DFT results

DFT-r2SCAN gives AsSeSm (space group No. 129) a shortest As–As distance of 2.80 Å and a Sm–Se nearest-neighbor distance of 2.93 Å.
r2SCAN+U predicts that cobalt oxyhydroxide (CoO2H) (space group No. 166) (remark: has imaginary modes; without LO-TO splitting) has a highest Γ-point phonon frequency of 1354 cm-1.